Computed values

formula  space group  method  cell volume per atom [Å^3/atom]
TiNbC  R3m  r²SCAN  13.7